{"formula": "Rh₃CuAl₂", "sg": "P4/mmm", "case": "neutral Cu-on-Rh antisite defect (Cu_Rh) (8-fold site), 24-atom supercell, elemental reference states", "xc": "LDA", "remark": "doubtful: it includes the strain energy of another functional's geometry", "energy of formation [eV]": 0.49}
{"formula": "A15 triniobium aluminide", "case": "Pb atom occupying a Nb lattice site (Pb_Nb), 1/24 substitution", "xc": "PBEsol", "substitution energy E_sub [eV]": 0.57}
{"formula": "SrAuGa₂Sn (100)", "sg": "Imm2", "case": "6.5 Å slab", "xc": "LDA", "remark": "doubtful", "near-Fermi-level density of states (DOS, window half-width ≈ 0.2 eV) [states/eV per atom]": 0.556}
{"formula": "alpha-Sr₂VO₄ (100)", "sg": "I4/mmm", "case": "5.7 Å slab", "xc": "PBEsol", "remark": "doubtful", "surface energy [J m-2]": 1.19}
{"formula": "LaCoZn", "sg": "P6̄2m", "xc": "PBEsol", "near-Fermi-level density of states (DOS, window half-width ≈ 0.2 eV) [states/eV per atom]": 0.686, "Voigt–Reuss–Hill shear modulus [GPa]": 29.78, "aggregate Young's modulus Y (VRH) [GPa]": 79.84, "elastic stiffness c11 [GPa]": 106.5, "elastic stiffness c12 [GPa]": 59.49, "elastic stiffness c13 [GPa]": 75.36}
{"formula": "In₃AsS₃ (010)", "sg": "Cm", "case": "8.1 Å slab", "xc": "HSE06", "ionization potential [eV]": 6.53}
{"formula": "Ge6Si5C3", "sg": "Cm", "case": "neutral C-on-Ge antisite (site 3 of 6), 28-atom cell, from the pure elements", "xc": "r²SCAN", "energy of formation [eV]": 1.52}
{"formula": "BaAg₂BSe₄ (100)", "sg": "I4̄2m", "case": "10.2 Å slab", "xc": "HISS", "WF [eV]": 5.68}
{"formula": "beta-Ti₃Au", "xc": "MS1", "remark": "doubtful: the average over energy may be far from the value at the Fermi level itself, and can even change the other way", "near-Fermi-level density of states (DOS, window half-width ≈ 0.4 eV) [states/eV per atom]": 1.005}
{"formula": "Pb₃SnSe₄", "sg": "Pmn2₁", "xc": "r²SCAN", "lattice constant a [Å]": 12.30, "cell parameter along the b axis [Å]": 6.175, "unit-cell edge length c [Å]": 6.186}
{"formula": "ordered InP₀.₅Sb₀.₅ (110)", "sg": "I4̄2d", "case": "8.8 Å slab", "xc": "rMS-RPBEl", "ionization potential [eV]": 4.82}
{"formula": "Sr2Ag2Ge", "sg": "C2/c", "case": "(100) surface, 9.8 Å film", "xc": "LDA", "near-Fermi-level density of states (DOS, window half-width ≈ 0.2 eV) [states/eV per atom]": 0.495}